A neutral native Ba interstitial in CsBaIrH6 (No. 216) (72-atom simulation cell) was studied in DFT-PBEsol, where its maximum host-atom displacement equals 0.228 Å. Within SevenNet-0 (machine-learned potential), Au on the Pd site (next to 7 Al, 1 Hf and 6 Pd) in HfPd3Al2 (No. 164) (1-in-18 replacement) is found to have an energy of substitution of 0.75 eV. A (101) slab of Hf4NiSn (No. 124) (6.3 Å thick) was studied in SevenNet-0 (machine-learned potential), where its E_surf equals 1.43 J/m^2. Ag on the Pd site (next to 2 Ge and 9 Pd) in Pd5Ge (No. 12) (1-in-30 replacement) was studied in DFT-PBEsol, where its electronic DOS in a window of about ±0.4 eV centered on the Fermi energy equals 0.699 states/eV per atom. Within DFT-r2SCAN, Sc2CrC2 (No. 12) is found to have a shortest nearest-neighbor distance of 1.839 Å. A (110) slab of Hf2CN (No. 129) (9.1 Å thick) was studied in r2SCAN+SOC (remark: doubtful), where its workfunction equals 2.76 eV. Within DFT-r2SCAN, a neutral Sb-on-Al antisite defect (next to 4 As) in GaAlAsSb (No. 115) (32-atom simulation cell) is found to have a mean outward displacement of first-shell atoms from the defect site of 0.241 Å and a maximum host-atom displacement of 0.241 Å. Ni2CuSn4 (No. 166) was studied in HISS, where its electronic DOS in a window of about ±0.2 eV centered on the Fermi energy equals 0.249 states/eV per atom. Within DFT-HSE06, Y2ScTe2 (No. 127) is found to have an electronic DOS in a window of about ±0.4 eV centered on the Fermi energy of 0.691 states/eV per atom. AgAlO2 (No. 194) was studied in PBE0, where its calculated max. energy gap near EF equals 3.690 eV and its calculated gap between the highest occupied and lowest unoccupied levels equals 3.690 eV. In experiments on AgAlO2 (β, cristobalite type), the band gap is 2.83 eV. Within DFT-HSE06, a neutral F vacancy (next to 2 Ca, 8 F, 1 La and 1 Na) in NaCaLaF6 (P3) (27-atom cell, from the pure elements) is found to have a defect formation enthalpy ΔHf of 6.67 eV. Within SevenNet-l3i5 (machine-learned potential), a neutral Si vacancy defect (site 6 of 7) in GeSi13 (No. 44) (supercell size: 70 atoms, chemical potential limit: Ge-rich) is found to have a defect formation enthalpy ΔHf of 1.83 eV.